DFT results

| crystal | system | theory | remark | binding energy offset of the hafnium 4f7/2 photoemission peak from the substrate's own peak [eV] |
|---|---|---|---|---|
| amorphous HfO2 with 6.7 F atoms/nm² | surface Hf atom (bonded to 4 O and 2 F, and to F of the adsorbate; 3.4 Å below the adsorbate-free surface's top heavy atom) beside intact adsorbed WF6, surface coverage 0.84 nm⁻² | HSE06 ΔSCF on r2SCAN+rVV10 geometries | its lab check passed, but had no case like this; one small patch, and a learned potential made the glass; the surface is metastable, as it has a lower form; a bond of the surface opens; less sure for a transition metal in a compound | 0.94 |